First-principles data

compound	case	method	relaxation volume in charge state +1 with the Fermi level at the valence band maximum [Å3]	V_rel (q = +1, E_F = CBM) [Å3]	linear strain dependence of the formation energy under in-plane biaxial tension on (001), defect charge +1, Fermi level pinned at the valence band edge [meV/%]	dE_f/dε for uniaxial stress ∥ [110] (ε > 0 in tension, q = +1, E_F = E_VBM, min. over orientations) [meV/%]	strain coefficient of the formation energy (tension positive) for uniaxial loading along [110] with free lateral relaxation, most positive over orientations, charge +1, Fermi level at E_V [meV/%]
c-Si	Ga_Si–Sn_Si center, most favourable atomic arrangement for each defect charge	HSE06	15.3	12.5	-118	-107	-4